## H-covered Ge(111), reaction Si2Cl6(g) + H* → SiCl3* + SiHCl3(g) (exchange with a surface group; the two bonds swap partners) at a surface Ge atom, 1.25 nm² cell
transition-state theory on rev-vdW-DF2//r2SCAN+rVV10 results
remark: not checked against measurements
log10 of the rate in s⁻¹ per unoccupied site for gas-phase reactant at 1 Torr crossing the barrier at 300 °C: -13.9
log10 of the rate in s⁻¹ per unoccupied site for gas-phase reactant at 1 Torr crossing the barrier at 400 °C: -11.7
log10 of the rate in s⁻¹ per unoccupied site for gas-phase reactant at 1 Torr crossing the barrier at 500 °C: -10.0
log10(k/s⁻¹) from the adsorbed state at 300 °C: -4.2
log10(k/s⁻¹) from the adsorbed state at 400 °C: -1.7
log10(k/s⁻¹) from the adsorbed state at 500 °C: 0.1